Calculated properties

[RPBE] 2H-Ge(11-20) slab, 16.2 Å film, hydrogen-capped: CBM depth below vacuum = 3.47 eV
[DFT (LDA)] RuScGe [P-62m, No. 189]: mean atomic volume = 15.4 Å^3/atom
[DFT-PBEsol] Cd2Hg2S3Se [P3m1], (11-20) surface, 6.4 Å film: CBM depth below vacuum = 4.37 eV
[PET-OMAD-S (machine-learned potential)] Sn2In2Au [Fmm2, No. 42] (remark: doubtful): formation energy from the elements = -0.05 eV atom⁻¹
[DFT-PBE] MoNbCN [P3m1, No. 156], neutral Va_N, 36-atom cell: average outward breathing displacement of the defect's nearest neighbours = 0.077 angstrom, maximum host-atom displacement = 0.109 angstrom
[DFT-HSE06] AlScN2(11-20) slab [P3m1, No. 156], 8.3 Å film: theoretical Eg = 3.09 eV
[DFT-r2SCAN] NiPdGe(001) slab [P4/nmm, No. 129], 18.9 Å film (remark: doubtful: it includes the strain energy of another functional's geometry): γ_surf = 1.19 J/m²
[DFT (LDA)] AlGaNAs(11-20) slab [P3m1, No. 156], 3.6 Å film: CBM depth below vacuum = 3.50 eV
[DFT (LDA)] VMoS4 [P-6m2, No. 187]: density of electronic states g(E) within roughly 0.4 eV on either side of the Fermi level = 0.401 states/eV per atom, spin polarization near EF = -0.67 %, maximum atom-resolved spin moment = 0.029 μB
[revPBE+D3] InSbSTe2 [R3m, No. 160], two-dimensional crystal, 1 layer: theoretical Eg = 0.27 eV
[DFT-PBE] orthorhombic NiGe(100) slab [Pnma, No. 62], 8.0 Å film: density of electronic states g(E) within roughly 0.2 eV on either side of the Fermi level = 0.560 states/eV per atom
[DFT-PBEsol] PaC2(001) slab [I4/mmm, No. 139], 15.2 Å film: γ_surf = 1.77 J/m²
[DFT-PBEsol] AlGaCu2O4(10-10) slab [P-3m1, No. 164], 10.1 Å film: VBM depth below vacuum = 5.04 eV
[DFT-r2SCAN] NiLuP [F-43m, No. 216]: theoretical max. energy gap near EF = 0.646 eV, theoretical HOMO-LUMO gap = 0.646 eV
[PET-OMAD-S (machine-learned potential)] PbSnSi4Ge6 [C222, No. 21]: bulk modulus B = 63 GPa
[PET-OMat-S (machine-learned potential)] AgCuAs2S2 [Pmn21], (100) surface, 5.7 Å film: γ_surf = 0.27 J/m²
[DFT-PBEsol] SnCuAg(001) slab [I4/mmm, No. 139], 12.8 Å film (remark: doubtful: it includes the strain energy of another functional's geometry): γ_surf = 0.60 J/m²
[revPBE] HgCdSe2(11-20) slab [P3m1, No. 156], 6.5 Å film: CBM depth below vacuum = 3.86 eV
[DFT-PBE] PdPtSi [Pm]: density of electronic states g(E) within roughly 0.4 eV on either side of the Fermi level = 0.194 states/eV per atom
[DFT-r2SCAN] NbTaN [P31m, No. 157], neutral Va_Nb, 27-atom cell, from the pure elements: energy of formation = 2.90 eV
[DFT-PBE] NiCu [P4/nmm], (001) surface, 21.1 Å film: density of states at the Fermi energy = 1.296 states/eV per atom, spin polarization near EF = -67.81 %, maximum atom-resolved spin moment = 0.453 μB
[DFT-r2SCAN] Zn2TeSe [Cm, No. 8]: hole eff. mass (directional harmonic avg.) = 0.250 m_e
[DFT-PBE] orthorhombic PtSi, In_Si, 25% In: density of electronic states g(E) within roughly 0.4 eV on either side of the Fermi level = 0.245 states/eV per atom
[revPBE] IrS2 [Pnma, No. 62], As_S (site 4 of 4), 1 in 32 (remark: doubtful: it includes the strain energy of another functional's geometry): energy of substitution = 1.04 eV